Computed values

| Formula | Symmetry | Case | Theory | Remark | Computed band gap Eg [eV] |
|---|---|---|---|---|---|
| tetragonal lanthanum tantalate (LaTaO4) | I41/amd, #141 | - | DD-r2SCANH | - | 7.21 |
| tetragonal ZnCrTa2 | P4/mmm, #123 | - | MS-PBEl | - | 0.00 |
| tetragonal CrGeAl2 | I4/mmm, #139 | at 5 GPa | PBEsol+DMFT | - | 0.00 |
| GdSbO4 | P2/c | - | PBEsol | - | 2.16 |
| orthorhombic Sn2CdPbSe4 | Imma, #74 | - | PBEsol | - | 0.00 |
| monoclinic ordered Pb2Bi2Se2.5Te2.5 | Pm, #6 | - | HSE06@PBE | - | 1.03 |
| tetragonal ordered PbS0.25Se0.25Te0.5 | I4/mmm, #139 | - | HLE16 | - | 1.29 |
| C12Cl8N4S2 | C2/m | at 2 GPa | r2SCAN+rVV10 | doubtful: the gap is so narrow that the bands may be crossed or inverted | 0.14 |
| tetragonal TaCrSr2O6 | P4/mbm, #127 | no spin | TASK | - | 0.00 |
| tetragonal Al5Cu2Ni2Ir | P4mm, #99 | - | PBEsol+SOC | - | 0.00 |
| trigonal Al2Cr3ZrC2 | P3m1, #156 | - | PBEsol+DMFT | - | 0.00 |
| cubic AgRbCs2F6 | Fm-3m, #225 | - | MS-B86bl | - | 0.00 |